monoclinic HfO2 (space group P21/c), C on O's site next to Si on Hf's site, charge +2, at a 3-fold site of O, C1 symmetry, local vibrational mode: the 2nd highest of 2 by HSE06 at r2SCAN's lattice (remark: its lab check passed, but had no case like this; may lie within the host's longitudinal optical band) -> harmonic frequency 902 cm⁻¹
amorphous multicomponent oxide with In, Ga and Zn cations in a mole ratio of 3:1:2, O atom (bonded to 2 In and 1 Zn; 3.02 Å from the defect) at an O vacancy holding one H (charge +1; as H on metal; the missing O was bonded to 1 In, 1 Ga and 2 Zn; nearest metals Zn at 2.0 Å, Zn at 2.0 Å, In at 2.5 Å, Ga at 2.9 Å and Ga at 3.2 Å) by HSE06 on r2SCAN geometries (remark: such values missed their lab check; a learned potential made the glass) -> ¹⁷O quadrupole coupling constant (C_Q) 4.54 MHz
NH2/OH/NH-terminated amorphous Si2N2O (1.7, 3.4 and 3.4 groups/nm², respectively), RuO4 adsorbed, 1.18 nm² of surface per supercell by optB88-vdW//r2SCAN+rVV10 (remark: not checked against measurements; an electron probably moves on adsorption; one patch of a glass that a learned potential made; the slab has a lower form) -> molecular E_ads, negative for exothermic adsorption -0.57 eV
diamond cubic Si (space group No. 227), Re_Si, spin-polarized, total moment 1 μB at charge state 0 and 0 μB at charge state -1 by r²SCAN -> generalized coordinate change ΔQ, charge states 0/-1 0.54 amu^½ Å, ΔR_max between charge states 0 and -1 0.03 Å
F on O's site in amorphous In-Ga oxide (In:Ga = 3:1) by HSE06 (remark: a learned potential made the glass; not checked against measurements; some sites trap no further electrons; some of its traps are shallow in r2SCAN, and may ionise in a larger cell) -> σ of ε(+1/-1) over sites 0.39 eV
non-crystalline SiO2 carrying 4.1 Si-CH3 terminations per nm² of surface, intact adsorbed hexafluoroacetylacetone (enol), adsorbed at a surface density of 0.69 × 10¹⁴ per cm² by r2SCAN on r2SCAN+rVV10 geometries (remark: one small patch, and a learned potential made the glass; at best metastable, as a reacted form is lower) -> E_vac(with adsorbate) − E_vac(without adsorbate) 0.07 eV
clean (0001) surface of ruthenium, reaction AlMe3 → C3H8Al* + H* (by C-H scission; AlMe3 = trimethylaluminium) at a full inhibitor layer of butanethiol (bound by BuSH → C4H9S* + ½ H2; 5.7 per nm²), 1.57 nm² of surface per supercell by r2SCAN+rVV10 (remark: not checked against measurements; other bonds change too; the inhibitors move aside, over an unknown barrier) -> energy change of reaction from isolated reactants to adsorbed products 0.14 eV
a 6-atom W cluster on bare tetragonal W2N(001), of the β-Mo2N type, lowest form found, unreacted with the surface by PBEsol (remark: the same calculation in r2SCAN+rVV10 missed its lab check; a larger cell may hold a lower, longer shape; rests on an intact structure that is metastable against reacting with the surface; the surface is metastable, as it has a lower form) -> energy gain per atom on clustering of isolated adatoms (positive if clustering is favourable) 0.97 eV, detachment energy of one atom to an isolated adatom 1.33 eV, energy per atom relative to the bulk metal 1.51 eV, E_b/n relative to isolated gas-phase atoms (positive = bound) 7.63 eV, binding energy relative to separate adsorbed clusters of 4 and 2 atoms (positive if bound) 2.16 eV, binding energy relative to separate adsorbed clusters of 3 and 3 atoms (positive if bound) 1.98 eV